Within r2SCAN, NbVWMo (F-43m, cubic) is found to have a g(E_F) of 0.76 per eV per atom.

Within r2SCAN, Pd2InSb (P-6m2, hexagonal) is found to have a Pd 4d orbital occupancy per atom of 9.3, a band center ε_4d − E_F of occupied Pd states of -3.38 eV, an In 5s orbital occupancy per atom of 1.2, a band center ε_5s − E_F of occupied In states of -5.53 eV, an In 5p orbital occupancy per atom of 1.9 and a band center ε_5p − E_F of occupied In states of -2.93 eV.